Calculated properties

With HSE06 with spin–orbit coupling, we obtain for Ga0.4375In0.5625As/In0.375Al0.125Ga0.5As0.375Sb0.625, strained to InP (001) an electron barrier from the first layer into the second of 0.551 eV, a hole barrier from the first layer into the second of -0.569 eV, a calculated first layer's gap of 0.601 eV and a calculated second layer's gap of 0.582 eV. Calculations on an Ag(111)/YPO4(110) stack with r2SCAN+rVV10 yield a shortest distance across of 2.41 Å and an interface dipole of 0.140 eV. With r2SCAN+rVV10 with HSE06 band edges, we obtain for the Ag(100)/ZnAl2O4(100) contact, lattice match 3 (remark: this method failed a lab check: a barrier's change between two metals on one substrate) an electron barrier of 2.82 eV and a hole barrier of 3.22 eV. With r2SCAN+rVV10 with HSE06 band edges, we obtain for Fm-3m NaCl(110) on Pmc21 ScAlN2(110) [wurtzite (10-10)] a valence offset (film less substrate) of -3.50 eV and a conduction offset (film less substrate) of -1.02 eV.